| Crystal | System | Functional | Remark | Activation barrier (from the adsorbed state) [eV] | Transition-state energy (relative to the separated reactants) [eV] |
|---|---|---|---|---|---|
| non-crystalline SiO2 with 4.1 surface OH groups per square nanometer | reaction O-H* + SiH3(NiPr2) → O-SiH3* + HNiPr2 (SiH3(NiPr2) = (diisopropylamino)silane), 1.45 nm² of surface per supercell | rev-vdW-DF2//r2SCAN+rVV10 | r2SCAN+rVV10 missed its lab check on barriers; one patch of a glass that a learned potential made; the reference surface relaxed to a lower form; the slab has a lower form | 0.26 | -0.79 |